Computed values

crystal	system	method	remark	result
non-crystalline SiO2 with 4.1 surface OH per nm²	reaction O-Si(nPr)Cl2* + H2O → O-Si(nPr)Cl(OH)* + HCl (co-reactant's ligand exchange; following O-H* + Si(nPr)Cl3 → O-Si(nPr)Cl2* + HCl; the grafted Si is bonded to one O of the surface), 1.45 nm² cell	transition-state theory on ωB97M-V//r2SCAN+rVV10	r2SCAN+rVV10 missed its lab check on barriers; a lower path may exist; one patch of a glass that a learned potential made	log10 of the rate of crossing the barrier in s⁻¹ (from the gas at 1 Torr, per free site, 100 °C) -4.1; log10 of the rate of crossing the barrier in s⁻¹ (from the gas at 1 Torr, per free site, 200 °C) -3.0; log10 of the rate of crossing the barrier in s⁻¹ (from the gas at 1 Torr, per free site, 300 °C) -2.2; log10 of the rate of crossing the barrier in s⁻¹ (from the gas at 1 Torr, per free site, 400 °C) -1.7; log10 of the rate constant of crossing the barrier in s⁻¹ (from the adsorbed state, 100 °C) 0.4; log10 of the rate constant of crossing the barrier in s⁻¹ (from the adsorbed state, 200 °C) 2.8
clean Si(001)-2×1 (4-dimer supercell)	reaction SiH3CH3(g) → SiH2CH3* + H* (dissociative adsorption) at the two atoms of one dimer (bare Si and bare Si), 1.18 nm² cell	transition-state theory on RPBE//r2SCAN+rVV10	r2SCAN+rVV10 missed its lab check on barriers	log10 of the rate of crossing the barrier in s⁻¹ (from the gas at 1 Torr, per free site, 400 °C) -0.7; log10 of the rate of crossing the barrier in s⁻¹ (from the gas at 1 Torr, per free site, 600 °C) -0.1; log10 of the rate of crossing the barrier in s⁻¹ (from the gas at 1 Torr, per free site, 800 °C) 0.3; log10 of the rate of crossing the barrier in s⁻¹ (from the gas at 1 Torr, per free site, 1000 °C) 0.7
Cl-covered Si0.5Ge0.5(001)-2×1, coherently strained to Si (−2.0% in-plane strain)	reaction H(g) + Cl* → HCl(g) (abstraction by a radical) at a surface Si atom, 2.36 nm² cell	transition-state theory on RPBE//r2SCAN+rVV10	r2SCAN+rVV10 missed its lab check on barriers; one random arrangement of the alloy	log10 of the rate of crossing the barrier in s⁻¹ (from the gas at 1 Torr, per free site, 400 °C) 4.0; log10 of the rate of crossing the barrier in s⁻¹ (from the gas at 1 Torr, per free site, 600 °C) 4.5; log10 of the rate of crossing the barrier in s⁻¹ (from the gas at 1 Torr, per free site, 800 °C) 4.8; log10 of the rate of crossing the barrier in s⁻¹ (from the gas at 1 Torr, per free site, 1000 °C) 5.0
clean Ge(111) 2×2 surface with Ge adatoms	reaction SiH2Cl2(g) → SiH2Cl* + Cl* (dissociative adsorption; SiH2Cl goes to the Ge rest atom and Cl to the Ge adatom) at an adatom and the nearest rest atom (bare Ge and bare Ge), 1.66 nm² cell	transition-state theory on RPBE//r2SCAN+rVV10	r2SCAN+rVV10 missed its lab check on barriers	log10 of the rate of crossing the barrier in s⁻¹ (from the gas at 1 Torr, per free site, 300 °C) -6.9; log10 of the rate of crossing the barrier in s⁻¹ (from the gas at 1 Torr, per free site, 400 °C) -5.7; log10 of the rate of crossing the barrier in s⁻¹ (from the gas at 1 Torr, per free site, 500 °C) -4.8
bilayer-stepped 4H-SiC(0001), otherwise H-saturated	reaction H2O(g) → OH* + H* (dissociative adsorption; OH goes to the Si atom and H to the C atom) at an atom of a step's edge and a top atom bonded to it (bare C and bare Si), 2.62 nm² cell	transition-state theory on rev-vdW-DF2//r2SCAN+rVV10	r2SCAN+rVV10 missed its lab check on barriers	log10 of the rate of crossing the barrier in s⁻¹ (from the gas at 1 Torr, per free site, 1600 °C) 4.6; log10 of the rate constant of crossing the barrier in s⁻¹ (from the adsorbed state, 1100 °C) 12.1; log10 of the rate constant of crossing the barrier in s⁻¹ (from the adsorbed state, 1350 °C) 12.2; log10 of the rate constant of crossing the barrier in s⁻¹ (from the adsorbed state, 1600 °C) 12.3
bare tetragonal SrTiO3(001), TiO2-ended	etch step CF4(g) → CF2 (on 1 O) + 2 F (each on 1 Ti) (CF4 breaking its C-F bond), 1.21 nm² cell	transition-state theory on r2SCAN+rVV10	not checked against measurements	log10 of the rate of crossing the barrier in s⁻¹ (from the gas at 1 Torr, per free site, 25 °C) -27.0; log10 of the rate of crossing the barrier in s⁻¹ (from the gas at 1 Torr, per free site, 250 °C) -14.7; log10 of the rate of crossing the barrier in s⁻¹ (from the gas at 1 Torr, per free site, 600 °C) -7.9; log10 of the rate constant of crossing the barrier in s⁻¹ (from the adsorbed state, 25 °C) -21.9; log10 of the rate constant of crossing the barrier in s⁻¹ (from the adsorbed state, 250 °C) -7.5; log10 of the rate constant of crossing the barrier in s⁻¹ (from the adsorbed state, 600 °C) 0.2
clean 2×1 surface of pseudomorphic Si0.25Ge0.75(001) with the Si in-plane lattice parameter (in-plane strain −3.0%)	reaction Si2H6(g) → Si2H5* + H* (dissociative adsorption) at the two atoms of one dimer (bare Si and bare Si), 2.36 nm² cell	transition-state theory on RPBE//r2SCAN+rVV10	r2SCAN+rVV10 missed its lab check on barriers; one random arrangement of the alloy	log10 of the rate of crossing the barrier in s⁻¹ (from the gas at 1 Torr, per free site, 300 °C) -2.5; log10 of the rate of crossing the barrier in s⁻¹ (from the gas at 1 Torr, per free site, 400 °C) -1.9; log10 of the rate of crossing the barrier in s⁻¹ (from the gas at 1 Torr, per free site, 500 °C) -1.4